B2 PdAl (Pm-3m) ((110) top surface, current along [001], single crystal with fully diffuse surfaces) was studied in r²SCAN + a Boltzmann size-effect model (remark: not checked against measurements; its bulk resistivity comes from a calculation that missed its lab check), where its thin-film resistivity at 295 K (5 nm thick) equals 14.7 μΩ cm, its thin-film resistivity at 295 K (10 nm thick) equals 11.5 μΩ cm and its thin-film resistivity at 295 K (20 nm thick) equals 9.55 μΩ cm. The reaction Zr(NMe2)4 → C8H23N4Zr* + H* (by C-H scission; Zr(NMe2)4 = tetrakis(dimethylamido)zirconium) at a full inhibitor layer of acetic acid (bound by AcOH → C2H3O2* + ½ H2; 6.7 per nm²), less one molecule per cell, on bare Cu(111) (1.48 nm² cell, gas at 10 Pa) was studied in transition-state theory on r²SCAN+rVV10 (remark: not checked against measurements; an unconfirmed saddle; the inhibitors move aside, over an unknown barrier; with estimated vibrations), where its Arrhenius activation energy of the reaction from the adsorbed state (250 °C) equals 0.37 eV, its log10 of the prefactor of the reaction from the adsorbed state in s⁻¹ (250 °C) equals 10.7, its log10 of the rate constant of the reaction from the adsorbed state in s⁻¹ (250 °C) equals 7.1, its log10 of the reverse rate constant in s⁻¹ (250 °C) equals 6.6 and its log10 of the reaction probability per collision (250 °C) equals -4.2. the gas-phase protolysis Pt(MeCp)(CH3)3 + CH3OH → Pt(CH3O)(CH3)3 + MeCpH (MeCpH: 1-methylcyclopentadiene) was studied in transition-state theory with Eckart tunneling on PW6B95-D3(BJ)//ωB97X-D3(BJ) (remark: the same calculation in ωB97M-V missed its lab check on rates), where its log10 of the rate constant in cm³ molecule⁻¹ s⁻¹ (100 °C, high-pressure limit) equals -28.9, its log10 of the rate constant in cm³ molecule⁻¹ s⁻¹ (200 °C, high-pressure limit) equals -25.6, its log10 of the rate constant in cm³ molecule⁻¹ s⁻¹ (300 °C, high-pressure limit) equals -23.8 and its log10 of the rate constant in cm³ molecule⁻¹ s⁻¹ (400 °C, high-pressure limit) equals -22.4. perovskite PrScO3 (stress-free, space group Pnma, pseudocubic axes a ≤ b ≤ c) was studied in PBEsol on r²SCAN+rVV10 geometries (remark: not checked against measurements), where its mean Born effective charge of O along a equals -2.58 e, its mean Born effective charge of O along b equals -2.74 e and its mean Born effective charge of O along c equals -2.74 e. The reaction O-H* + Ru(dmbd)(CO)3 → O-Ru(CO)3(dmbd·H)* (Ru(dmbd)(CO)3 = tricarbonyl(2,3-dimethylbutadiene)ruthenium) at a full inhibitor layer of trimethoxy(propyl)silane (bound by Si(nPr)(OMe)3 + H* → SiC5H13O2* + CH4O; 2.8 per nm²) on amorphous SiO2 with 4.1 OH per nm² (1.45 nm² cell, gas at 10 Pa) was studied in transition-state theory on r²SCAN+rVV10 (remark: not checked against measurements; from a constrained structure, not a true saddle; one patch of a glass that a learned potential made; the slab has a lower form; with estimated vibrations), where its log10 of the prefactor of the reaction from the adsorbed state in s⁻¹ (250 °C) equals 11.1 and its log10 of the rate constant of the reaction from the adsorbed state in s⁻¹ (250 °C) equals -39.5. Co on Ge's site in zinc-blende GeSi (F-43m) was studied in DD-RSH-CAM (remark: this method missed its lab check on levels), where its zero phonon line (hole capture at charge -1) equals 0.56 eV, its relaxation energy (hole capture at charge -1) equals 0.12 eV, its mean phonon energy (hole capture at charge -1) equals 35 meV, its lower bound on the Huang Rhys factor (hole capture at charge -1) equals 3.3, its classical barrier to nonradiative capture (hole capture at charge -1) equals 0.43 eV and its emission peak if radiative (hole capture at charge -1) equals 0.45 eV. Within r²SCAN-D4//ωB97X-D3(BJ), the gas-phase ligand exchange MoH2Cp2 + AlCl3 → MoH2CpCl + AlCpCl2 (remark: not checked against measurements) is found to have a reaction enthalpy at 298 K of 167.2 kJ/mol. Within r²SCAN-D4//ωB97X-D3(BJ), the gas-phase dissociative electron attachment e⁻ + InMe2(CH2Ph) → InMe2 + CH2Ph⁻ (remark: not checked against measurements) is found to have a thermochemical threshold energy at 0 K of 1.17 eV. Within RPBE on rescaled rev-vdW-DF2 geometries, a substitutional copper impurity on a host site 0.8 Å below the stepped (10-15) face of ruthenium (remark: the same calculation in rev-vdW-DF2 missed its lab check on pure metals) is found to have a substitution energy (Cu taken from solid Cu, Ru returned to solid Ru) of 0.16 eV and a segregation energy (from the like site 3.9 Å deep, negative if this site is favored) of -0.62 eV. Within ωB97M-V//PBE0-D3(BJ), gaseous SiEt is found to have a ground-state spin multiplicity of 2. Se-site Pd in free-standing 2H-WSe2 single layer was studied in DFT-HSE06 (remark: such sites, shapes and spins missed their lab check), where its net spin moment (charge 0) equals 0.0 μB, its distance from the Pd atom to its nearest neighbour, W (charge 0) equals 2.66 Å, its Bader charge of the Pd atom (charge 0) equals -0.30 e, its net spin moment (charge -1) equals 1 μB, its distance from the Pd atom to its nearest neighbour, W (charge -1) equals 2.63 Å and its Bader charge of the Pd atom (charge -1) equals -0.34 e. single In atom on free-standing monolayer 1H-MoSe2 with a V_MoSe6 vacancy complex (one Mo and its six Se neighbours missing) (where it lands) was studied in r²SCAN+rVV10 (remark: this method missed its lab check), where its distance from the sheet's mid-plane equals 0.00 Å. The reaction O-[C3H9Si]* + HfCl4 → O-HfCl3* + [C3H9Si]Cl at a full inhibitor layer of (dimethylamino)trimethylsilane (bound by SiMe3(NMe2) + H* → SiC3H9* + C2H7N; 2.5 per nm²), less one molecule per cell, on amorphous Si2N2O with 1.7 NH2, 3.4 OH and 3.4 NH per nm² (1.18 nm² cell) was studied in rev-vdW-DF2//r²SCAN+rVV10 (remark: not checked against measurements; its edge-sharing tetrahedra may be unusually reactive; one patch of a glass that a learned potential made; the slab has a lower form), where its transition-state energy (relative to the separated reactants) equals 0.77 eV, its activation barrier (from the adsorbed state) equals 1.61 eV, its reaction energy (from the separated reactants to the adsorbed products) equals -0.58 eV and its reaction energy (from the separated reactants to the separated products) equals -0.21 eV. Within DFT-HSE06, a B-for-N substitution in gallium mononitride (remark: the host's gap may be too narrow) is found to have a transition level above valence band (+4/0) of 1.29 eV, a transition level below conduction band (+4/0) of 1.92 eV, a transition level above valence band (0/-1) of 1.74 eV, a transition level below conduction band (0/-1) of 1.48 eV, a transition level above valence band (-1/-2) of 2.40 eV and a transition level below conduction band (-1/-2) of 0.81 eV. An inhibitor layer of aniline (bound by aniline → C6H6N* + H*, opening a bond of the surface) on F/NH-terminated amorphous Si3N4 (4.3 F nm⁻², 4.3 NH nm⁻²) (1.16 nm² cell, 0.9 molecules per nm²) was studied in r²SCAN+rVV10 (remark: one patch of a glass that a learned potential made; the slab has a lower form; this layer may not form), where its fraction of the surface covered by the molecules' van der Waals spheres equals 0.33, its diameter of the widest opening equals 7.8 Å and its mean height of the molecules' top atoms above the surface equals 4.1 Å. an isolated neutral Rb–Cs atom pair (lowest electronic state found, relative to the separate atoms) was studied in scalar-relativistic ωB97M-V (remark: not checked against measurements), where its interaction energy (3.75 Å apart) equals -0.432 eV. Within ωB97X-D3(BJ), the transition state of the gas-phase reaction Si(CH3)3(NHSi(CH3)3) + B(OH)(OSiH3)2 → Si(CH3)3(OB(OSiH3)2) + Si(CH3)3(NH2) (singlet path; second reactant: a molecular model of boron's hydroxyl; surface modeled: silica) is found to have a H-N distance (forming bond) of 1.05 Å and a H-N Mayer bond order (forming bond) of 0.84. atomic O adsorbed on fluorinated wurtzite ZnO(0001), with 5.6 bridging F per nm² (coverage 0.92 per nm²) was studied in r²SCAN+rVV10 (remark: the slab has an unscreened polarization field; a bond of the surface opens), where its shortest bond from adsorbate O to surface Zn equals 1.92 Å and its shortest bond from adsorbate O to surface O equals 1.50 Å. Within DFT-r2SCAN, O-site N in amorphous In-Zn mixed oxide ([In]:[Zn] = 5:1) (charge 0, with N bonded to In at 2.16 Å, In at 2.18 Å, In at 2.32 Å, In at 2.33 Å) (remark: a learned potential made the glass) is found to have a Bader charge of that N of -1.21 e. The Cl interstitial in PtAl (P213) was studied in LAK + defect scattering theory (remark: not checked against measurements; only the initial slope, as a whole at.% may add far less; a host atom left its site as it relaxed; may not be converged with the cell's size), where its residual resistivity in the dilute limit equals 163 μΩ cm per at.%. Mg2Rh (I4/mmm) (r2SCAN structure) was studied in r²SCAN + Boltzmann transport with a constant mean free path (remark: not checked against measurements), where its transverse orbital magnetoresistance Δρ/ρ (averaged over three axes, with field times mean free path at 100 T nm) equals 0.48 %, its transverse orbital magnetoresistance Δρ/ρ (averaged over three axes, with field times mean free path at 1000 T nm) equals 18 %, its longitudinal orbital magnetoresistance Δρ/ρ (averaged over three axes, with field times mean free path at 100 T nm) equals 0.20 % and its longitudinal orbital magnetoresistance Δρ/ρ (averaged over three axes, with field times mean free path at 1000 T nm) equals 9.0 %. rutile TiO2 with 2 Al for Ti and 1 O vacancy in 8 formula units (lowest arrangement found, (110) film strained 50% of the way to the lattice of SnO2, space group P1, the ideal rutile cell's axes a ≤ b) was studied in r²SCAN+rVV10 (remark: not checked against measurements), where its lattice constant a equals 4.533 Å, its lattice constant b equals 4.541 Å, its lattice constant c equals 3.078 Å, its volume per formula unit equals 31.67 Å³ and its largest deviation of a cell angle from 90° equals 0.9 degrees. the third transition state in the aqueous cleavage of the Ga-O bond of Ga(OH)2(H2O)-OGa(OH)2(H2O) (a cluster model of Ga2O3) by H2O2 (keeping its O-O bond) (3 further explicit waters, etchant at 1 mol/L, a path on which the metal first binds the new group; at this point: Ga-O breaks) was studied in ωB97M-V/SMD//B3LYP-D4, where its Ga-O Wiberg bond order (bond to the leaving group) equals 0.12, its intrinsic atomic orbital charge on the central Ga equals 1.34 e and its intrinsic atomic orbital charge on the leaving O equals -0.88 e. Within r²SCAN + Landauer transport, the bcc Mo(110) / 7.5 N atoms per nm² / CsCl-type NiAl(110) junction (listed from the bottom up, matched at 9:6 surface cells, strained by up to 2.5%, each crystal's close-packed rows turned from the last one's by 16°) (remark: this method missed its lab check on sharp joins of pure metals; an idealized interface; a lower structure may exist) is found to have a specific resistance of 1.56 fΩ m², a mean electron reflection probability (incident from the lower Mo) of 63.8 %, a mean electron reflection probability (incident from the upper NiAl) of 61.8 % and a Landauer conductance per area of 0.4031 ×10¹⁵ S/m². The reaction Si3H8(g) + H* → SiH3* + Si2H6(g) (exchange with a surface group; the molecule's Si atom gives one of its own H atoms to the leaving group, and takes the surface's) at a surface Si atom on H/Si(110) (1.25 nm² cell) was studied in rev-vdW-DF2//r²SCAN+rVV10 (remark: not checked against measurements), where its adsorption energy before reaction (negative if bound) equals -0.35 eV, its reaction energy (from the separated reactants to the separated products) equals -0.16 eV, its reaction energy (from the separated reactants to the adsorbed products, before desorption) equals -0.37 eV and its desorption energy of the gaseous product equals 0.21 eV. Within HISS, a Si vacancy with added H near the interface of HfO2/SiO2 on Si0.75Ge0.25(001) strained to Si (3.1 Å into the Si0.75Ge0.25 from interface 1, the upper (001) face of Si0.75Ge0.25 against SiO2) (remark: one site in one model; a metastable level in HSE06; an unsure charge correction; the same calculation in HSE06 missed its lab check) is found to have a transition level above valence band of Si0.75Ge0.25 (-3/-4) of 0.03 eV. the (21-30) 180° domain wall in wurtzite CuBr (an IDB* with a kink every 2½ cells, whose step moves those kinks) was studied in DFT-r2SCAN (remark: not checked against measurements), where its wall energy equals 11.6 mJ/m², its barrier for the whole wall to move one step equals 32.1 mJ/m² and its change in polarization across the wall equals 59.3 μC/cm². Within rev-vdW-DF2, SiFCH3 adsorbed on Si-terminated MnP-type RhSi(011) (axes b < a < c) is found to have a shortest bond from adsorbate Si to surface Rh of 2.34 Å, a C-H bond length within the adsorbate of 1.10 Å, a C-Si bond length within the adsorbate of 1.87 Å and a Si-F bond length within the adsorbate of 1.63 Å. The H interstitial neighboring the N vacancy in aluminium nitride (charge +1, spin 1/2, about C1 symmetry, nucleus: Al with 1 H at 1.79 Å and 3 N at 1.84 to 1.85 Å, 3.43 Å from the atom with the most spin) was studied in PBEsol on HSE06 geometries (remark: this charge is never the stable one), where its quadrupole coupling eQVzz/h of ²⁷Al equals 18.4 MHz and its net spin on the atom (in its Voronoi cell) equals 0.019 electrons. Within DFT-r2SCAN, an O atom (bonded to 1 In and 2 Ga; 2.74 Å from the defect) at interstitial H (charge +1; as a hydroxyl; nearest metals Ga at 2.5 Å, Ga at 2.7 Å, In at 2.7 Å, In at 2.7 Å and Ga at 2.8 Å) in amorphous In-Ga oxide (In:Ga = 1:1) (remark: not checked against measurements; a learned potential made the glass; without the cell's charged background, about 0.2 eV higher per unit of positive charge; with the core hole its sign may differ) is found to have an initial-state O 1s binding-energy shift (relative to its element's mean in the defect-free film) of 0.27 eV and an initial-state O 1s binding-energy shift (relative to the same atom without the defect) of 0.00 eV. The In vacancy neighboring a N-for-O substitution in indium gallium zinc oxide (P2/m) (Ga and Zn ordered in rows, charge +4, C1 symmetry, local vibrational mode: the 3rd highest of 5, mainly a stretch of O-N) was studied in HSE06 at r²SCAN's lattice (remark: its lab check passed, but had no case like this; the structure may be metastable in r2SCAN), where its harmonic wavenumber equals 1104 cm-1. Within DFT-HSE06, a Si dangling bond (backed by three Si, a centre of the Pb family) near the interface of SiO2 on Si(110) (0.9 Å into the Si from interface 1, total charge 0, reaction: Si• + NH3 → Si-NH2 + H) (remark: one path at one site in one model; the released atom ends up bonded, not free; an end point may not be fully relaxed; more than one step, with one saddle converged; the path dips below its start; not checked against measurements) is found to have a forward barrier of 0.80 eV.